Calculated properties

When a surface Cu atom (bonded to 9 Cu, and to S of the adsorbate; 0.1 Å above the adsorbate-free surface's top heavy atom) beside intact adsorbed thiophene on clean Cu(111) surface (at a coverage of 1.14/nm²) is calculated with PBEsol ΔSCF on r2SCAN+rVV10 geometries (remark: its lab check passed, but had no case like this), the binding energy of the Cu 2p3/2 photoemission line (zero at the Fermi level, calibrated using one measured line) is 932.84 eV and the EB(Cu 2p3/2) − EB(substrate Cu 2p3/2) is 0.03 eV.